DFT results

| formula | symmetry | case | method | distance from Al to its nearest atom (in the bulk, charge +1) [Å] | Löwdin charge of Al (in the bulk, charge +1) [e] |
|---|---|---|---|---|---|
| ZnO | P63mc, hexagonal | Zn-site Al at an a+c mixed threading dislocation (TMD), slip vector 1/3⟨11-23⟩, slip plane (1-100), line sense [0001], minimum-energy core found, single defect in a cell 10.4 Å long along the line | r2SCAN meta-GGA | 1.79 | 1.10 |